First-principles data

[r²SCAN+rVV10] HfO2 (amorphous, bare surface), S atom (in C2H5S; bonded to C, and to Hf of the surface) of reacted EtSH (split into C2H5S (on Hf) and H (on O)), adsorbed at an areal density of 0.84/nm² (remark: one small patch, and a learned potential made the glass; other products may be lower): S–C bond length = 1.84 Å, d(S–Hf_surf) = 2.46 Å, height relative to the topmost heavy atom of the surface before adsorption = 0.7 Å
[r²SCAN+rVV10] non-passivated (11-20) surface of 4H-SiC, S atom (in C2H5S; bonded to C, and to Si of the surface) of reacted EtSH (split into C2H5S (on Si) and H (on C)), adsorbed at an areal density of 0.93/nm² (remark: other products may be lower): S–C bond length = 1.83 Å, d(S–Si_surf) = 2.15 Å, height relative to the topmost heavy atom of the surface before adsorption = 1.9 Å
[r²SCAN+rVV10] W(110)-(2×1)-O (θ = 1/2, 3-fold hollow sites), S atom (in C2H5S; bonded to C, and to 3 W of the surface) of reacted EtSH (split into C2H5S (on W) and H (on W)), adsorbed at an areal density of 0.88/nm² (remark: other products may be lower): S–C bond length = 1.86 Å, minimum S–W bond distance to the substrate = 2.40 Å, maximum bond length r_max(S–W_surf) = 2.51 Å, height relative to the topmost heavy atom of the surface before adsorption = 0.7 Å